Formula  Space group  Method  Electron density-of-states effective mass [mₑ]  300 K effective density of conduction-band states NC [cm^-3]  Energy offset of the second conduction band from the first [eV]  mh [mₑ]  Valence band DOS mass [mₑ]  VB effective density of states at 300 K [cm^-3]
monoclinic AuCsH₄  C2/c  r2SCAN meta-GGA  2.3  8.9e+19  0.71  1.3  1.4  4.1e+19